| Formula | Symmetry | System | Theory | Remark | Result |
|---|---|---|---|---|---|
| CeP2 | P21/c | (010) surface, 6.2 Å film | BEEF-vdW | doubtful: it includes the strain energy of another functional's geometry | surface energy 0.76 J/m² |
| Au2HgO4 | I41/a | - | HSE06 | - | theoretical band gap 2.13 eV |
| HgZnSSe | Cm | neutral S-on-Se antisite (site 3 of 3), 48-atom cell, from the pure elements | vdW-DF2 | doubtful: it includes the strain energy of another functional's geometry | defect formation energy -0.62 eV |
| Fe2Pt2PdNi(010) slab | Cm | 3.8 Å slab | SevenNet-l3i5 (machine-learned potential) | - | surface energy 1.26 J/m² |